Calculations on K1 Nb1 O3 [P63/mmc] with r2SCAN yield a mass density of 4.37 g/cm3, a ΔE vs. competing phases of 59 meV per atom and an E_coh per atom of 5.88 eV per atom. As measured, K1 Nb1 O3 (orthorhombic, Amm2) has a density of 4.617 g/cm³.
Calculations on Li8 O6 Zr1 [R-3] with r2SCAN yield a mass density of 3.04 g/cm3, a ΔE vs. competing phases of -2 meV per atom and an E_coh per atom of 4.74 eV per atom. Experiment gives it a density of 2.99 g/cm³.
With r2SCAN, we obtain for As1 Be1 Hf1 [P4/nmm] a mass density of 9.46 g/cm3, an E_coh per atom of 4.71 eV per atom and a total density of states (TDOS) at EF of 0.402 per eV per atom.
Calculations on Cu8 Te6 Zn15 [P-4m2] with LDA yield a mass density of 7.17 g/cm3 and a total density of states (TDOS) at EF of 0.19 per eV per atom.